DFT results

## tetragonal VNbCN in P4/nmm, tetragonal
GGA-PBEsol results
remark: without LO-TO splitting
highest zone-center phonon: 723 cm⁻¹

## orthorhombic Ga$_{5}$BAs$_{6}$ in Pmm2, orthorhombic
GGA-PBEsol results
remark: without LO-TO splitting
highest zone-center phonon: 581 cm⁻¹

## tetragonal tungsten titanium carbide W$_{2}$TiC$_{3}$ in I4/mmm, tetragonal
GGA-PBEsol results
remark: without LO-TO splitting
highest zone-center phonon: 742 cm⁻¹

## trigonal Zn$_{2}$SeTe in P3m1, trigonal, under 0.5 GPa
HSE results
remark: without LO-TO splitting
highest zone-center phonon: 234 cm⁻¹